Simulation summary

[HSE06] Y₂Pt₃AlSi₄ (P4̄m2, tetragonal), neutral V_Pt (4-fold site), 30-atom cell: density of states within about 0.4 eV of the Fermi energy = 0.255 states/eV per atom
[HSE06] CaLaPt₄In₂ (P6̄m2, hexagonal), Fe_Pt (next to 3 Ca, 3 In, 1 La and 4 Pt), 1 in 16: density of states within about 0.4 eV of the Fermi energy = 0.387 states/eV per atom, degree of spin polarisation around E_F = -6.27 %, largest atomic spin magnetic moment = 3.539 Bohr magnetons
[r2SCAN] MgLaSc₂Pd₄ (R3̄m, rhombohedral), Ti_Sc, 1 in 8: density of states within about 0.4 eV of the Fermi energy = 0.635 states/eV per atom
[HSE06] MgY₂Al (P4/mmm, tetragonal), Sn_Al, 1 in 8: density of states within about 0.4 eV of the Fermi energy = 0.519 states/eV per atom
[r2SCAN+SOC] TaWMoP₃ (R3, rhombohedral), neutral V_W, 24-atom cell: density of states within about 0.4 eV of the Fermi energy = 0.340 states/eV per atom
[r2SCAN] Zr₃TiTa₂Ge₄ (Amm2, orthorhombic): density of states within about 0.4 eV of the Fermi energy = 0.458 states/eV per atom, G_VRH = 98.07 GPa, E_VRH = 243.4 GPa, mixing enthalpy with respect to P4/mbm Ti₂TaGe₂ and P4/mbm Zr₂TaGe₂ = 16.37 meV/atom, VRH Poisson's ratio = 0.241, polycrystalline longitudinal sound velocity = 5.629 km/s
[PBEsol] anti-NiAs-type NbN: density of states within about 0.4 eV of the Fermi energy = 0.213 states/eV per atom
[r2SCAN-L] Ag2GaS3 (Cc): density of states within about 0.4 eV of the Fermi energy = 0.541 states/eV per atom
[r2SCAN] Hf3ZrGaSi (C2): density of states within about 0.4 eV of the Fermi energy = 0.707 states/eV per atom, G_VRH = 85.31 GPa, E_VRH = 210.4 GPa, mixing enthalpy with respect to I422 Zr₄GaSi and I422 Hf₄GaSi = 3.186 meV/atom, VRH Poisson's ratio = 0.233, polycrystalline longitudinal sound velocity = 4.855 km/s
[HSE03] Nb₄ZnSnC₂ (P6̄m2, hexagonal), Cd_Zn, 1 in 4: density of states within about 0.4 eV of the Fermi energy = 0.406 states/eV per atom
[r2SCAN] Zr₄RuN₂ (Cmcm, orthorhombic), Ti_Zr (next to 2 N and 2 Ru), 1 in 16: density of states within about 0.4 eV of the Fermi energy = 0.454 states/eV per atom
[PBEsol] Rh₂CuSi (P4/mmm, tetragonal), neutral Si_Cu, 32-atom cell: density of states within about 0.4 eV of the Fermi energy = 0.337 states/eV per atom
[HSE06] TaWGeSi₃ (P4mm, tetragonal), neutral W_Ta, 24-atom cell: density of states within about 0.4 eV of the Fermi energy = 0.191 states/eV per atom
[r2SCAN+D3(BJ)-ATM] ordered GaP₀.₂₅Sb₀.₇₅ (R3m, rhombohedral), Sn_Ga (site 1 of 4), 1 in 16: density of states within about 0.4 eV of the Fermi energy = 0.143 states/eV per atom
[HSE06] Zr₅SnSb₂ (C2/c, monoclinic), neutral Hᵢ, 32-atom cell: density of states within about 0.4 eV of the Fermi energy = 0.578 states/eV per atom
[GAM] TaNi₃ (P6₃/mmc, hexagonal), Mo_Ta, 1 in 6: density of states within about 0.4 eV of the Fermi energy = 0.730 states/eV per atom
[HSE06] delta-Ni2Al3 (P-3m1): density of states within about 0.4 eV of the Fermi energy = 0.211 states/eV per atom
[r2SCAN+D3(BJ)] HfSn₃S₇Te (P3m1, trigonal), In_Hf, 1 in 4: density of states within about 0.4 eV of the Fermi energy = 0.204 states/eV per atom
[LDA] FeCo₂Ge₂ (Pmma, orthorhombic): density of states within about 0.4 eV of the Fermi energy = 0.949 states/eV per atom, degree of spin polarisation around E_F = -33.48 %, largest atomic spin magnetic moment = 2.083 Bohr magnetons
[r2SCAN+SOC] RhPd₈ (I4/mmm, tetragonal): density of states within about 0.4 eV of the Fermi energy = 1.725 states/eV per atom
[PBEsol] YRh₅SnP₂ (P4/mmm, tetragonal), Ga_Sn, 1 in 4: density of states within about 0.4 eV of the Fermi energy = 0.474 states/eV per atom
[optB88-vdW] TiNb₂Mo (Fm3̄m, cubic): density of states within about 0.4 eV of the Fermi energy = 1.378 states/eV per atom
[HSE06] MnZnFe₄O₈ (F4̄3m, cubic), neutral Hᵢ, 28-atom cell: density of states within about 0.4 eV of the Fermi energy = 0.005 states/eV per atom, net magnetic moment of the simulation cell (spin only) = 21 Bohr magnetons, largest atomic spin magnetic moment = 4.046 Bohr magnetons
[PBEsol] Sc₂PBi (R3̄m, rhombohedral), La_Sc, 1 in 14: density of states within about 0.4 eV of the Fermi energy = 0.555 states/eV per atom
[r2SCAN] Mg2Rh (Cmcm): density of states within about 0.4 eV of the Fermi energy = 0.281 states/eV per atom
[LDA] TaNbN (Cm, monoclinic): density of states within about 0.4 eV of the Fermi energy = 0.409 states/eV per atom
[PBEsol] Mg₄Pd₃ (R3̄, rhombohedral), neutral V_Mg (next to 2 Mg and 6 Pd), 28-atom cell: density of states within about 0.4 eV of the Fermi energy = 0.396 states/eV per atom
[HSE06] Hf₂Ge (I4/mcm, tetragonal), Bi_Hf, 1 in 16: density of states within about 0.4 eV of the Fermi energy = 0.295 states/eV per atom
[HSE06] Nb₆FeRh (Pm3̄, cubic), neutral Fe_Rh, 32-atom cell: density of states within about 0.4 eV of the Fermi energy = 0.505 states/eV per atom
[LDA] Ti₄C₂AsP (P6̄m2, hexagonal): density of states within about 0.4 eV of the Fermi energy = 0.542 states/eV per atom
[PBEsol+SOC] 2H-NbSe₂, Fe_Nb, 1 in 8: density of states within about 0.4 eV of the Fermi energy = 0.559 states/eV per atom, net magnetic moment of the simulation cell (spin only) = 0.126 Bohr magnetons, largest atomic spin magnetic moment = 0.024 Bohr magnetons
[r2SCAN+D3(BJ)] Sc2C (P-3m1), Ge substituting for C, 11.1% Ge: density of states within about 0.4 eV of the Fermi energy = 0.753 states/eV per atom